Computed values

compound & symmetry & system & theory & remark & result \\
\hline
D024 TiPt$_{3}$ (0001) & P6$_{3}$/mmc & 15.7 Å thick & vdW-DF3-opt1 & - & DOS near E$_{F}$ (about ±0.2 eV) 0.499 states/eV per atom \\
CuInSn (110) & F$\bar{4}$3m & 8.9 Å thick & GAM & doubtful & DOS near E$_{F}$ (about ±0.2 eV) 0.316 states/eV per atom \\
CsCl-type YbIr (110) & - & 9.3 Å thick & DFT-PBEsol & doubtful & DOS near E$_{F}$ (about ±0.2 eV) 3.938 states/eV per atom \\
FeNi$_{5}$ & P4/mmm & - & HSEsol & - & DOS near E$_{F}$ (about ±0.2 eV) 0.444 states/eV per atom; spin polarization around the Fermi energy -53.05 %; maximum site-projected spin moment 3.168 μ_B \\
YTi2Co2 & I4/mmm & (100) surface, 8.2 Å film & DFT (LDA) & - & DOS near E$_{F}$ (about ±0.2 eV) 1.204 states/eV per atom \\
Ba$_{4}$Ga & I4/m & - & DFT-PBEsol & - & DOS near E$_{F}$ (about ±0.2 eV) 0.910 states/eV per atom \\
BaIrGa$_{2}$ (11$\bar{2}$0) & R$\bar{3}$m & 4.3 Å thick & HSE12 & - & DOS near E$_{F}$ (about ±0.2 eV) 0.512 states/eV per atom \\
Y$_{3}$Sc$_{7}$ & - & thin (100)-oriented layer, ≈8-Å-thick layer, film plane {110} in the underlying cubic frame, outermost Sc exchanged for Hf & WC & - & DOS near E$_{F}$ (about ±0.2 eV) 1.712 states/eV per atom \\
Ca$_{4}$RhAu$_{3}$ & R$\bar{3}$m & - & N12 & - & DOS near E$_{F}$ (about ±0.2 eV) 0.479 states/eV per atom \\
Sc4ZrPd5 & P4/mmm & - & BLYP & - & DOS near E$_{F}$ (about ±0.2 eV) 0.793 states/eV per atom \\
CsK$_{2}$Au$_{2}$ & Cmc2$_{1}$ & - & HSE12s & - & DOS near E$_{F}$ (about ±0.2 eV) 0.468 states/eV per atom \\
CrAg$_{8}$ (001) & I4/mmm & 8.1 Å thick & DFT (r2SCAN) & doubtful & DOS near E$_{F}$ (about ±0.2 eV) 0.320 states/eV per atom; spin polarization around the Fermi energy 8.57 % \\
Ce$_{2}$Ru$_{2}$Al & - & thin (010)-oriented layer, ca. 10 Å thick, outermost cerium exchanged for lutetium & BEEF-vdW & doubtful: the cells may differ in a second way, such as a distortion that only some of them made, so their differences needn't come from the stated change & DOS near E$_{F}$ (about ±0.2 eV) 1.109 states/eV per atom \\
V2FePt3 & Cmmm & (010) surface, 17.0 Å film & DFT-PBEsol & not the ground state; doubtful & DOS near E$_{F}$ (about ±0.2 eV) 1.087 states/eV per atom; spin polarization around the Fermi energy -6.74 %; maximum site-projected spin moment 2.368 μ_B \\
Pd$_{8}$AuSn$_{2}$ (001) & Immm & 12.0 Å thick & MVS & - & DOS near E$_{F}$ (about ±0.2 eV) 0.392 states/eV per atom \\
iron monostannide (FeSn) & - & thin (10$\bar{1}$1)-oriented layer, ca. 8 Å thick, outermost tin exchanged for lead & DFT (LDA) & - & DOS near E$_{F}$ (about ±0.2 eV) 1.091 states/eV per atom; spin polarization around the Fermi energy -36.97 %; maximum site-projected spin moment 2.155 μ_B \\
Pt$_{2}$CuGa (100) & I4/mmm & 6.0 Å thick & MS-PBEl & - & DOS near E$_{F}$ (about ±0.2 eV) 0.418 states/eV per atom \\
Ti$_{8}$Ir$_{2}$Ga (001) & C2/m & 11.9 Å thick & HISS & - & DOS near E$_{F}$ (about ±0.2 eV) 0.517 states/eV per atom \\
Fe$_{5}$Ni & C2/m & - & HSE03 & not the ground state & DOS near E$_{F}$ (about ±0.2 eV) 0.438 states/eV per atom; spin polarization around the Fermi energy -56.73 %; maximum site-projected spin moment 2.948 μ_B \\
MgSc2Ge2 & P4/mbm & (100) surface, 13.9 Å film & DFT (LDA) & - & DOS near E$_{F}$ (about ±0.2 eV) 0.435 states/eV per atom \\
IrIn$_{2}$ & I4/mcm & - & DFT-PBEsol & - & DOS near E$_{F}$ (about ±0.2 eV) 0.484 states/eV per atom; shear modulus (VRH average) 44.94 GPa; isotropic Young's modulus in the Voigt–Reuss–Hill (VRH) scheme 119.3 GPa; C$_{11}$ 162.5 GPa; C$_{12}$ 113.7 GPa; C$_{13}$ 72.55 GPa \\
Pt$_{2}$B (10$\bar{1}$1) & P6$_{3}$/mmc & 7.3 Å thick & hybrid DFT (HSE06) & doubtful & DOS near E$_{F}$ (about ±0.2 eV) 0.268 states/eV per atom \\
RhGaSb & F-43m & - & EV93 & - & DOS near E$_{F}$ (about ±0.2 eV) 0.394 states/eV per atom; average v$_{F}$ 7.718 10⁵ m/s \\
RhPt$_{3}$ (11$\bar{2}$0) & R$\bar{3}$m & 8.2 Å thick & HSE12s & - & DOS near E$_{F}$ (about ±0.2 eV) 1.072 states/eV per atom \\